First-principles data

- O vacancy in a-InGaZnO4 (quench rate 3 K/ps), model 8 (168 atoms/cell): HSE06 (relaxed in HSE06) (remark: a learned potential made the glass; not checked against measurements; the RPA puts such levels lower in energy; corrected for the glass's own relaxation) E_CBM − ε(+2/0), each charge state in its own ground-state site -0.21 eV